magnesium cadmium zinc telluride (Mg₃CdZn₄Te₈) (Pm) by MACE-MPA-0 (machine-learned potential) (remark: without LO-TO splitting) -> highest-frequency Γ mode without LO–TO splitting 256 cm^-1
ZrGe₂WO₈ (Cmm2) by PBEsol -> cell volume per atom 10.8 Å^3/atom
zirconium disulphide, 2D form, uniaxial strain εxx = -1.5%, x ∥ shortest lattice vector by PBE (remark: without LO-TO splitting) -> highest-frequency Γ mode without LO–TO splitting 338 cm^-1
SiSn (Ama2) by PBEsol -> density 4.533 g/cm^3, mean nearest-neighbour (NN) spacing 2.488 Å, cell parameter a 4.216 Å, b-axis lattice constant 11.99 Å, unit-cell edge length c 8.508 Å, ⟨d⟩ from the Sn site to its 4 NNs 2.667 Å
BST 50/50 (Amm2), (001) in-plane biaxial strain of +3% by PBE -> E_strain 15.54 meV atom⁻¹, average of the two in-plane principal stresses (tension taken as positive) 6.739 GPa
Hf-Ag-Sn compound HfAg₅Sn₂ (Pmm2), (100) in-plane biaxial strain of +1% by PBEsol -> cell volume per atom 18.9 Å^3/atom
Nb₂CAs MAX phase (P6₃/mmc), (0001) in-plane biaxial strain of -0.75% by MACE-MPA-0 (machine-learned potential) -> cell volume per atom 14.5 Å^3/atom
SnSi₅C₃Ge₃ (P3m1) by WC (remark: doubtful: it includes the strain energy of another functional's geometry) -> ΔHf 0.38 eV atom⁻¹
tantalum niobium phosphide (TaNb₂P₃) (I4/mmm) by r2SCAN -> ΔHf -0.63 eV atom⁻¹
tungsten chromium oxide (WCrO₄) (Immm) by PBE -> net spin moment 0.00 μ_B/atom
Ga₂SeS (P3̄m1), ordered, space group P3̄m1, 17% unlike pairs by PBE+D3(BJ) -> theoretical electronic band gap 1.02 eV
Hg₅Zn₃S₇Se (P3m1) by HSE06 -> theoretical minimum direct band gap 0.411 eV